Simulation summary

According to r²SCAN, Ti$_{6}$ZnSn [#187] has a C$_{abs}$/V of a small sphere in water (400–700 nm) of 15 μm²/μm³ and a C$_{abs}$/V of a small sphere in water (700–1350 nm) of 4.8 μm²/μm³.

At the r²SCAN level, CoPt2 [Immm] shows a C$_{abs}$/V of a small sphere in water (400–700 nm) of 12 μm²/μm³ and a C$_{abs}$/V of a small sphere in water (700–1350 nm) of 3.1 μm²/μm³.

According to r²SCAN, La$_{4}$PtIn$_{12}$ [#229] has a C$_{abs}$/V of a small sphere in water (400–700 nm) of 17 μm²/μm³ and a C$_{abs}$/V of a small sphere in water (700–1350 nm) of 3.8 μm²/μm³.

According to r²SCAN, Ba2Pt4ZnIn3 [P-4m2] has a C$_{abs}$/V of a small sphere in water (400–700 nm) of 25 μm²/μm³ and a C$_{abs}$/V of a small sphere in water (700–1350 nm) of 5.6 μm²/μm³.

At the r²SCAN level, ScMg8Pd6 [R-3] shows a C$_{abs}$/V of a small sphere in water (400–700 nm) of 27 μm²/μm³ and a C$_{abs}$/V of a small sphere in water (700–1350 nm) of 3.8 μm²/μm³.

At the r²SCAN level, Zr3InN [Pmmm] shows a C$_{abs}$/V of a small sphere in water (400–700 nm) of 15 μm²/μm³ and a C$_{abs}$/V of a small sphere in water (700–1350 nm) of 5.2 μm²/μm³.

At the r²SCAN level, SrAgGa$_{3}$ [#119] shows a C$_{abs}$/V of a small sphere in water (400–700 nm) of 14 μm²/μm³ and a C$_{abs}$/V of a small sphere in water (700–1350 nm) of 7.4 μm²/μm³.

According to r²SCAN, YPt$_{6}$Sn [#123] has a C$_{abs}$/V of a small sphere in water (400–700 nm) of 11 μm²/μm³ and a C$_{abs}$/V of a small sphere in water (700–1350 nm) of 3.3 μm²/μm³.

At the r²SCAN level, Mn$_{2}$GaN [#194] shows a C$_{abs}$/V of a small sphere in water (400–700 nm) of 15 μm²/μm³ and a C$_{abs}$/V of a small sphere in water (700–1350 nm) of 5.3 μm²/μm³.

At the r²SCAN level, Sr$_{2}$Pd$_{2}$Pb [#15] shows a C$_{abs}$/V of a small sphere in water (400–700 nm) of 27 μm²/μm³ and a C$_{abs}$/V of a small sphere in water (700–1350 nm) of 6.5 μm²/μm³.

At the r²SCAN level, LaMgNiGe$_{2}$ [#129] shows a C$_{abs}$/V of a small sphere in water (400–700 nm) of 15 μm²/μm³ and a C$_{abs}$/V of a small sphere in water (700–1350 nm) of 6.4 μm²/μm³.

At the r²SCAN level, TbRh2Si2 [I4/mmm] shows a C$_{abs}$/V of a small sphere in water (400–700 nm) of 22 μm²/μm³ and a C$_{abs}$/V of a small sphere in water (700–1350 nm) of 4.8 μm²/μm³.

According to r²SCAN, Ca$_{2}$Ag$_{7}$Zn [#115] has a C$_{abs}$/V of a small sphere in water (400–700 nm) of 36 μm²/μm³ and a C$_{abs}$/V of a small sphere in water (700–1350 nm) of 3.2 μm²/μm³.

According to r²SCAN, CaFe$_{2}$Al [#51] has a C$_{abs}$/V of a small sphere in water (400–700 nm) of 20 μm²/μm³ and a C$_{abs}$/V of a small sphere in water (700–1350 nm) of 6.6 μm²/μm³.

At the r²SCAN level, MgPd$_{2}$In$_{2}$ [#164] shows a C$_{abs}$/V of a small sphere in water (400–700 nm) of 21 μm²/μm³ and a C$_{abs}$/V of a small sphere in water (700–1350 nm) of 6.9 μm²/μm³.

At the r²SCAN level, La$_{2}$MgSn$_{2}$ [#127] shows a C$_{abs}$/V of a small sphere in water (400–700 nm) of 13 μm²/μm³ and a C$_{abs}$/V of a small sphere in water (700–1350 nm) of 4.1 μm²/μm³.

At the r²SCAN level, CuGa [#191] shows a C$_{abs}$/V of a small sphere in water (400–700 nm) of 12 μm²/μm³ and a C$_{abs}$/V of a small sphere in water (700–1350 nm) of 3.2 μm²/μm³.

According to r²SCAN, LaMg3In4 [P4/mmm] has a C$_{abs}$/V of a small sphere in water (400–700 nm) of 12 μm²/μm³ and a C$_{abs}$/V of a small sphere in water (700–1350 nm) of 2.4 μm²/μm³.

According to r²SCAN, Li$_{3}$Au$_{3}$Zn$_{2}$ [#71] has a C$_{abs}$/V of a small sphere in water (400–700 nm) of 19 μm²/μm³ and a C$_{abs}$/V of a small sphere in water (700–1350 nm) of 2.7 μm²/μm³.

At the r²SCAN level, Ti$_{8}$FeZn$_{3}$ [#123] shows a C$_{abs}$/V of a small sphere in water (400–700 nm) of 13 μm²/μm³ and a C$_{abs}$/V of a small sphere in water (700–1350 nm) of 3.8 μm²/μm³.

At the r²SCAN level, Mg$_{4}$Zn [#87] shows a C$_{abs}$/V of a small sphere in water (400–700 nm) of 4.5 μm²/μm³ and a C$_{abs}$/V of a small sphere in water (700–1350 nm) of 1.1 μm²/μm³.

At the r²SCAN level, Ba$_{3}$Ag$_{4}$Zn$_{4}$ [#71] shows a C$_{abs}$/V of a small sphere in water (400–700 nm) of 33 μm²/μm³ and a C$_{abs}$/V of a small sphere in water (700–1350 nm) of 4.7 μm²/μm³.

According to r²SCAN, Ca$_{5}$Ni$_{9}$P$_{7}$ [#174] has a C$_{abs}$/V of a small sphere in water (400–700 nm) of 19 μm²/μm³ and a C$_{abs}$/V of a small sphere in water (700–1350 nm) of 6.5 μm²/μm³.

According to r²SCAN, Ca$_{4}$IrPt [#15] has a C$_{abs}$/V of a small sphere in water (400–700 nm) of 27 μm²/μm³ and a C$_{abs}$/V of a small sphere in water (700–1350 nm) of 7.4 μm²/μm³.

At the r²SCAN level, Ag$_{3}$Zn$_{7}$ [#12] shows a C$_{abs}$/V of a small sphere in water (400–700 nm) of 9.7 μm²/μm³ and a C$_{abs}$/V of a small sphere in water (700–1350 nm) of 2.3 μm²/μm³.

At the r²SCAN level, FePdAl$_{2}$ [#123] shows a C$_{abs}$/V of a small sphere in water (400–700 nm) of 17 μm²/μm³ and a C$_{abs}$/V of a small sphere in water (700–1350 nm) of 6.4 μm²/μm³.

At the r²SCAN level, PdBe$_{12}$ [#139] shows a C$_{abs}$/V of a small sphere in water (400–700 nm) of 11 μm²/μm³ and a C$_{abs}$/V of a small sphere in water (700–1350 nm) of 5.8 μm²/μm³.

According to r²SCAN, Ba$_{2}$Pd$_{6}$CuSi [#12] has a C$_{abs}$/V of a small sphere in water (400–700 nm) of 17 μm²/μm³ and a C$_{abs}$/V of a small sphere in water (700–1350 nm) of 5.4 μm²/μm³.

According to r²SCAN, YGa$_{6}$Al$_{5}$ [#65] has a C$_{abs}$/V of a small sphere in water (400–700 nm) of 4.8 μm²/μm³ and a C$_{abs}$/V of a small sphere in water (700–1350 nm) of 1.4 μm²/μm³.

At the r²SCAN level, HfPt$_{5}$ [#65] shows a C$_{abs}$/V of a small sphere in water (400–700 nm) of 12 μm²/μm³ and a C$_{abs}$/V of a small sphere in water (700–1350 nm) of 5.2 μm²/μm³.

According to r²SCAN, YRhZn$_{2}$ [#63] has a C$_{abs}$/V of a small sphere in water (400–700 nm) of 19 μm²/μm³ and a C$_{abs}$/V of a small sphere in water (700–1350 nm) of 4.4 μm²/μm³.

According to r²SCAN, Cr2CoNi [Pmmm] has a C$_{abs}$/V of a small sphere in water (400–700 nm) of 7.4 μm²/μm³ and a C$_{abs}$/V of a small sphere in water (700–1350 nm) of 4.1 μm²/μm³.